Calculated properties

| compound | space group | system | observed | theory | result |
|---|---|---|---|---|---|
| ZrCuInAl | Pmmm | - | - | PBEsol | bulk modulus 113 GPa |
| Pb4Si3C | P3m1, trigonal | - | - | PBEsol | average DOS within approximately ±0.2 eV of the Fermi level 0.277 states/eV per atom; arithmetic mean of the Voigt and Reuss shear moduli 24.78 GPa; VRH Young's modulus 64.13 GPa; elastic tensor component C11 85.73 GPa; elastic tensor component C12 38.45 GPa; elastic tensor component C13 28.08 GPa |
| rock-salt ZrC | Fm-3m | - | bulk modulus 227.9 GPa (NaCl type) | r2SCAN | bulk modulus 231 GPa |
| Ti2Ge5C7 | R3m | -2.4% biaxial strain in the (0001) plane | - | r2SCAN | volume per atom 12 Å^3/atom |